Within DFT (PBEsol), the lithium indium gallium oxide Li2InGaO4 (#82) (at 6 GPa) is found to have a computed E_gap of 2.34 eV. BaAg2SiS4 (#23) was studied in optB88-vdW, where its cell volume per atom equals 23.6 A^3/atom.